Q: What does r2SCAN give for intermetallic BaAu₆Ga (space group R3̄m)?
A: The modulus of the gallium nuclear quadrupole coupling e²Qq/h is 62.3 MHz and the highest nuclear quadrupole resonance frequency of gallium is 31.2 MHz.

Task: estimate the r2SCAN result for shandite-type Ni3Sn2S2 (space group R-3m).
Answer: modulus of the sulfur nuclear quadrupole coupling e²Qq/h 0.621 MHz and highest nuclear quadrupole resonance frequency of sulfur 0.311 MHz

Task: estimate the r2SCAN result for V2H (space group I41/amd).
Answer: modulus of the hydrogen nuclear quadrupole coupling e²Qq/h 0.084 MHz and highest nuclear quadrupole resonance frequency of hydrogen 0.063 MHz

Q: What does r2SCAN+rVV10 give for the palladium aluminum iodide Pd₅AlI₂ (space group I4/mmm)?
A: The modulus of the iodine nuclear quadrupole coupling e²Qq/h is 364 MHz and the highest nuclear quadrupole resonance frequency of iodine is 109 MHz.

Task: estimate the r2SCAN result for intermetallic Mg₂In₆Bi (space group C2/m).
Answer: modulus of the bismuth nuclear quadrupole coupling e²Qq/h 341 MHz and highest nuclear quadrupole resonance frequency of bismuth 56.5 MHz

Q: What does r2SCAN+U give for the lithium neptunium molybdenum oxide Li₂NpMo₂O₁₀ (space group P1̄)?
A: The modulus of the molybdenum nuclear quadrupole coupling e²Qq/h is 1.79 MHz and the highest nuclear quadrupole resonance frequency of molybdenum is 0.491 MHz.

Q: What does r2SCAN give for the potassium sodium thorium oxide K₂Na₂ThO₄ (space group C2/m)?
A: The modulus of the sodium nuclear quadrupole coupling e²Qq/h is 4.16 MHz, the highest nuclear quadrupole resonance frequency of sodium is 2.37 MHz, the thorium electric field gradient (Vzz) is 47.1 ×10²¹ V/m², the asymmetry parameter of the electric field gradient at Th is 0.11, the modulus of the thorium nuclear quadrupole coupling e²Qq/h is 3543 MHz and the highest nuclear quadrupole resonance frequency of thorium is 1061 MHz.

Q: What does r2SCAN give for intermetallic SrCaPdAg (space group Amm2)?
A: The modulus of the calcium nuclear quadrupole coupling e²Qq/h is 0.955 MHz, the highest nuclear quadrupole resonance frequency of calcium is 0.191 MHz, the palladium electric field gradient (Vzz) is -4.07 ×10²¹ V/m², the asymmetry parameter of the electric field gradient at Pd is 0.19, the modulus of the palladium nuclear quadrupole coupling e²Qq/h is 64.9 MHz and the highest nuclear quadrupole resonance frequency of palladium is 19.3 MHz.

Q: What does r2SCAN give for intermetallic ZrCuSn (space group P6₃/mmc)?
A: The modulus of the copper nuclear quadrupole coupling e²Qq/h is 2.98 MHz, the highest nuclear quadrupole resonance frequency of copper is 1.49 MHz, the tin electric field gradient (Vzz) is 8.41 ×10²¹ V/m² and the asymmetry parameter of the electric field gradient at Sn is 0.00.

Task: estimate the r2SCAN result for the sodium chromium hydride Na₃CrH₆ (space group R3̄).
Answer: modulus of the hydrogen nuclear quadrupole coupling e²Qq/h 0.056 MHz and highest nuclear quadrupole resonance frequency of hydrogen 0.043 MHz

Task: estimate the r2SCAN result for the calcium iridium germanide CaIrGe (space group P2₁/c).
Answer: modulus of the germanium nuclear quadrupole coupling e²Qq/h 44.7 MHz and highest nuclear quadrupole resonance frequency of germanium 6.98 MHz

Q: What does r2SCAN give for CoLaPN (space group P4/nmm)?
A: The modulus of the cobalt nuclear quadrupole coupling e²Qq/h is 42.6 MHz, the highest nuclear quadrupole resonance frequency of cobalt is 9.13 MHz, the phosphorus electric field gradient (Vzz) is 4.06 ×10²¹ V/m², the asymmetry parameter of the electric field gradient at P is 0.00, the nitrogen electric field gradient (Vzz) is 2.22 ×10²¹ V/m² and the asymmetry parameter of the electric field gradient at N is 0.00.

Q: What does r2SCAN+rVV10 give for AlGeS (space group R3̄m)?
A: The modulus of the germanium nuclear quadrupole coupling e²Qq/h is 9.13 MHz, the highest nuclear quadrupole resonance frequency of germanium is 1.52 MHz, the sulfur electric field gradient (Vzz) is -8.23 ×10²¹ V/m², the asymmetry parameter of the electric field gradient at S is 0.00, the modulus of the sulfur nuclear quadrupole coupling e²Qq/h is 13.8 MHz and the highest nuclear quadrupole resonance frequency of sulfur is 6.91 MHz.

Q: What does r2SCAN give for RbAsH₂ (space group Pmmn)?
A: The modulus of the arsenic nuclear quadrupole coupling e²Qq/h is 243 MHz, the highest nuclear quadrupole resonance frequency of arsenic is 129 MHz, the hydrogen electric field gradient (Vzz) is 1.44 ×10²¹ V/m², the asymmetry parameter of the electric field gradient at H is 0.18, the modulus of the hydrogen nuclear quadrupole coupling e²Qq/h is 0.100 MHz and the highest nuclear quadrupole resonance frequency of hydrogen is 0.079 MHz.

Task: estimate the r2SCAN result for LaAsS (space group Pnma).
Answer: modulus of the arsenic nuclear quadrupole coupling e²Qq/h 242 MHz, highest nuclear quadrupole resonance frequency of arsenic 123 MHz, sulfur electric field gradient (Vzz) -1.74 ×10²¹ V/m², asymmetry parameter of the electric field gradient at S 0.41, modulus of the sulfur nuclear quadrupole coupling e²Qq/h 2.91 MHz and highest nuclear quadrupole resonance frequency of sulfur 1.50 MHz

Q: What does r2SCAN give for URbBS₄ (space group P2₁/m)?
A: The modulus of the boron nuclear quadrupole coupling e²Qq/h is 0.240 MHz and the highest nuclear quadrupole resonance frequency of boron is 0.122 MHz.